Calculated properties

| formula | space group | system | measured | method | remark | result |
|---|---|---|---|---|---|---|
| zinc monoselenide (ZnSe) | - | at p = 2 GPa | ZnSe (F-43m) at ambient pressure: electronic permittivity 6.1 (300 K), refractive index 2.4 (at 2500 nm) | DFT-PBEsol | - | orientationally averaged electronic relative permittivity ε$_r$,∞ 7.363; zero-frequency electronic refractive index (directional average) 2.713; n$_e$ − n$_o$ 0.000 |
| half-Heusler HfCoBi | F-43m | - | - | HLE16 | doubtful | orientationally averaged electronic relative permittivity ε$_r$,∞ 22.49; zero-frequency electronic refractive index (directional average) 4.742 |
| KSrBiI$_6$ | P312 | - | - | DFT-PBEsol | - | orientationally averaged electronic relative permittivity ε$_r$,∞ 4.078; zero-frequency electronic refractive index (directional average) 2.019; n$_e$ − n$_o$ -0.077 |
| rhodium(III) fluoride (RhF$_3$) | R$\bar{3}$c | - | - | DFT-PBEsol | doubtful | orientationally averaged electronic relative permittivity ε$_r$,∞ 8.399; zero-frequency electronic refractive index (directional average) 2.898 |
| Ba2CaS3 | P-3m1 | - | - | DFT-PBEsol | - | orientationally averaged electronic relative permittivity ε$_r$,∞ 5.162; zero-frequency electronic refractive index (directional average) 2.272; n$_e$ − n$_o$ 0.016 |
| ordered Hf$_{0.25}$Zr$_{0.75}$O$_2$ | P1 | - | - | DFT-PBEsol | - | orientationally averaged electronic relative permittivity ε$_r$,∞ 5.220; zero-frequency electronic refractive index (directional average) 2.285 |
| lead metastannate (PbSnO$_3$) | R$\bar{3}$ | - | - | DFT-PBEsol | - | orientationally averaged electronic relative permittivity ε$_r$,∞ 4.905; zero-frequency electronic refractive index (directional average) 2.215; n$_e$ − n$_o$ -0.090 |
| SrZnC$_2$N$_4$ | Cmcm | - | - | DFT-PBEsol | - | orientationally averaged electronic relative permittivity ε$_r$,∞ 3.647; zero-frequency electronic refractive index (directional average) 1.910 |
| PbTiF$_6$ | Fm$\bar{3}$m | - | - | DFT-PBEsol | - | orientationally averaged electronic relative permittivity ε$_r$,∞ 2.521; zero-frequency electronic refractive index (directional average) 1.588; n$_e$ − n$_o$ 0.000 |
| CsIn$_2$NbTe$_4$ | I$\bar{4}$2m | - | - | DFT-PBEsol | doubtful | orientationally averaged electronic relative permittivity ε$_r$,∞ 10.15; zero-frequency electronic refractive index (directional average) 3.186 |
| BaSiP2O8 | C2/m | -3% uniaxial strain along [010] | - | AK13 | - | orientationally averaged electronic relative permittivity ε$_r$,∞ 2.600; zero-frequency electronic refractive index (directional average) 1.613 |
| Ba$_3$GeO$_5$ | P$\bar{4}$3m | - | Ba3GeO5 (tetragonal): refractive index 1.91 (at 589 nm, greatest principal value) | DFT-PBEsol | - | orientationally averaged electronic relative permittivity ε$_r$,∞ 3.750; zero-frequency electronic refractive index (directional average) 1.937; n$_e$ − n$_o$ 0.000 |